rev-vdW-DF2 run on monoclinic Sn3PtSe8 (C2/m), -0.5% biaxial strain in the (001) plane finished: mean atomic volume = 24.8 Å³ per atom
DFT (PBE) run on monoclinic ordered Hf0.25Ti0.75Si0.75Ge0.25 (Pm), +2.4% biaxial strain in the (010) plane finished: cell parameter a = 5.232 Å, cell length b = 3.641 Å, c lattice constant = 6.848 Å, density ρ = 6.096 g/cm³, mean nearest-neighbour distance = 2.549 Å, minimum first-shell distance around Ti = 2.567 Å
DFT (PBE) run on InNbS4 (Cmmm) finished: cell parameter a = 8.423 Å, cell length b = 9.008 Å, c lattice constant = 3.646 Å, density ρ = 4.033 g/cm³, mean nearest-neighbour distance = 2.471 Å, minimum first-shell distance around In = 2.525 Å
vdW-DF-cx run on monoclinic ordered TiCl1.5I1.5 (Pm), +0.75% uniaxial strain along [010] finished: mean atomic volume = 30.2 Å³ per atom
revTPSS run on rhombohedral Hf5O4N (R-3m), on the lattice of Hf5C4N finished: DOS near EF (about ±0.2 eV) = 0.437 states/eV per atom
DFT (PBEsol) run on orthorhombic HfMoN2 (Pmmn) finished: mean atomic volume = 10.5 Å³ per atom
HSE06 hybrid DFT run on PtS2, 2D sheet, on the lattice of PtSe2 finished: calculated minimum direct energy gap = 2.258 eV
PET-MAD-S 1.6 (machine-learned potential) run on trigonal K2AgI3 (P-3m1) finished: bulk elastic modulus = 17 GPa